Computed values

In2Al4As5Bi (P3m1), -2.25% biaxial strain in (0001), no Poisson relaxation by OFR2 (remark: doubtful: the gap is so narrow that the bands may be crossed or inverted) -> theoretical band-gap energy 0.11 eV
Fe2As2O7 (P2_1/c) by TASK -> net magnetization 0.73 μB per atom
Nb2Ta3CN4 (P3m1) by r2SCAN+SOC -> volume per atom 10.9 Å³ per atom
Ba4PTe2Br (I4/mmm) by hybrid DFT (HSE06) -> volume per atom 40.9 Å³ per atom
CrTlIO6 (C2), ferromagnetic alignment by DFT-PBEsol -> cell length a 5.173 Å, b lattice parameter 8.713 Å, c lattice constant 6.079 Å, calculated density 5.811 g/cm³, mean nearest-neighbour (NN) spacing 1.975 Å
sulfuryl chloride (Fdd2) by r2SCAN+D3(BJ) -> theoretical minimum direct energy gap 4.407 eV
Co4Fe4N (I4/mmm), +1.2% shear deformation between [110] and [001] by DFT (LDA) -> density of states N(E) averaged over approximately E_F ± 0.2 eV 1.071 states/eV per atom, DOS spin polarization near E_F -49.16 %, maximum local spin moment 2.334 Bohr magnetons
ZnCoRhTa (F-43m) by MN12-SX -> density of states N(E) averaged over approximately E_F ± 0.2 eV 0.274 states/eV per atom, DOS spin polarization near E_F 99.95 %, maximum local spin moment 1.532 Bohr magnetons
C2H6Cl5TaSe (Cmc2_1) by HSE06+D3(BJ) -> theoretical band-gap energy 3.25 eV
AgLiGeN2 (P-4m2) by DFT (LDA) (remark: doubtful: it includes the strain energy of another functional's geometry) -> enthalpy of formation 0.03 eV per atom
Al2TiO5 (Pnnm) by WC -> effective mass of electrons 1.94 m_e
Yb2O2S (P-3m1), at 3 GPa by hybrid DFT (HSE06) (remark: 4f levels left out) -> theoretical minimum direct energy gap 4.304 eV, directionally averaged hole effective mass (harmonic mean) 0.814 m_e
BeNaSb (P4/nmm) by TASK -> theoretical band-gap energy 1.29 eV
GaAl2CuMn2 (I4/mmm) by PET-OMat-S (machine-learned potential) -> lowest q = 0 optical phonon frequency ν_opt (minus sign if imaginary) 102.3 cm⁻¹
CSi5 (R32), ε_biax = -0.5% in the (0001) plane by DFT-PBEsol -> theoretical band-gap energy 0.00 eV
YSH (P-6m2) by v2-sregTM -> theoretical band-gap energy 1.85 eV